formula; case; functional; remark; result
adsorbate-free Rh (111) facet; N atom (bonded to N and C, and to Rh of the surface) of intact adsorbed benzotriazole, adsorbed at an areal density of 1.01/nm²; PBEsol ΔSCF on r²SCAN+rVV10 geometries; not checked against measurements; core-level N 1s binding-energy shift (relative to N bonded to N and C in gaseous benzotriazole, after adding the adsorbate-free surface's work function) -1.21 eV
gaseous Ru(CO)3(NMe3); name: tricarbonyl(trimethylamine)ruthenium; ωB97M-V without VV10//ωB97X-D3(BJ); not checked against measurements; orientationally averaged static electronic polarizability 19.7 Å³